Simulation summary

Crystal & Case & Method & Remark & Distance between the attacked Ti and the leaving O [angstrom] & Separation between the Ti under attack and the incoming molecule's N [angstrom] & N(molecule)–H(transferred) distance [angstrom] & Internuclear distance r from the migrating H to the leaving-group O [angstrom] \\
\hline
amorphous TiSi2O6 & reaction Ti-O + NH3 → Ti-NH2 + H-O of one molecule with one Ti-O bond, at one 1.79 Å bond picked as typical, with the attacked Ti bonded to 5 O, and the leaving O to 2 Ti at an angle of 120° to the bond, in the product & r2SCAN+rVV10 & a learned potential made the glass; other bonds change too; the attacked bond doesn't fully break & 2.07 & 2.04 & 3.24 & 0.97 \\